Simulation summary

Bi3 Ni1 Te1 (space group P21/m) / r²SCAN+rVV10 / states at Fermi level with spin-orbit coupling 0.40 per eV per atom
Al4 Au2 Ca1 Si1 (space group P4/nmm) / r2SCAN / states at Fermi level with spin-orbit coupling 0.24 per eV per atom
Bi1 Cl1 S2 Sn1 (space group C2/m) / r²SCAN+rVV10 shifted to the HSE06 gap / calculated onset above band gap 0.26 eV / onset of direct absorption at 10 per μm 1.87 eV / direct absorption at 589 nm 22 per μm / efficiency of an ideal solar cell 0.5 μm thick by direct absorption 24.8 %
As1 Ce1 Te1 (space group I4/mmm) / r²SCAN+rVV10 / states at Fermi level with spin-orbit coupling 0.75 per eV per atom
K2TlInCl6 (space group R3) / r²SCAN+SOC / valence spin splitting 0.00 meV / conduction spin splitting 0.00 meV / conduction spin splitting coefficient α 0.11 eV Å
Ag2 Au1 F1 (space group P4/mmm) / r2SCAN / plasma frequency 5.55 eV / rms Fermi velocity 11.2 ×10⁵ m/s / resistivity times mean free path 18.4 ×10⁻¹⁶ Ω m² / lowest plasma frequency 2.86 eV / highest plasma frequency 6.49 eV / resistivity times mean free path along best axis 13.7 ×10⁻¹⁶ Ω m²
Mn3 Sb1 Te3 (space group P63/m) / r²SCAN+rVV10 / resistivity times mean free path along worst axis 122 ×10⁻¹⁶ Ω m²
MnAu4Al2 (space group I4/mmm) / r2SCAN / electrons per atom (filled shells, Mn 3d) 5.5 / band centre from the Fermi level (filled shells, Mn 3d) -3.40 eV / electrons per atom (filled shells, Au 5d) 9.7 / band centre from the Fermi level (filled shells, Au 5d) -5.20 eV / electrons per atom (filled shells, Al 3p) 2.5 / band centre from the Fermi level (filled shells, Al 3p) -4.41 eV